formula, space group, functional, remark, energy of mixing from Au and In in the Im-3m structure [meV/atom]
AuIn, Pm-3m, PET-OMAD-S (machine-learned potential), -, -102.4
AuIn₃, Fm-3m, HSE06, doubtful: it includes the strain energy of another functional's geometry, 38.41
Au₃In, Fm-3m, HSE06, doubtful: it includes the strain energy of another functional's geometry, -139.7